Computed values

* α-cristobalite SiO2(101) with 4.9 Cl per nm², aniline adsorbed, 1.63 nm² cell: optB88-vdW//r2SCAN+rVV10 (remark: not checked against measurements) ΔE_ads for the molecularly adsorbed state (negative = stable) -0.54 eV
* amorphous Si3N4, surface groups: 4.3 NH2/nm² + 4.3 NH/nm², Hf(NO3)4 adsorbed on a full inhibitor layer of acetylacetone (enol) (bound by Hacac + NH2* → C5H7O2* + NH3; 3.4 per nm²), 1.16 nm² supercell: ωB97M-V//r2SCAN+rVV10 (remark: not checked against measurements; one patch of a glass that a learned potential made; the slab has a lower form) ΔE_ads for the molecularly adsorbed state (negative = stable) -1.61 eV
* bare W(110), Mo(CO)6 adsorbed on a full inhibitor layer of butyltrihydroxysilane (bound by Si(nBu)(OH)3 → SiC4H11O3* + ½ H2; 5.4 per nm²), 1.48 nm² cell: r2SCAN+rVV10 (remark: not checked against measurements) ΔE_ads for the molecularly adsorbed state (negative = stable) -0.42 eV
* bare Ru(0001) surface, tetrakis(dimethylamido)hafnium adsorbed on a full inhibitor layer of N,N-dimethylaniline (bound by PhNMe2 → C8H10N* + ½ H2; 1.9 per nm²), 1.57 nm² supercell: r2SCAN+rVV10 (remark: not checked against measurements) ΔE_ads for the molecularly adsorbed state (negative = stable) -0.93 eV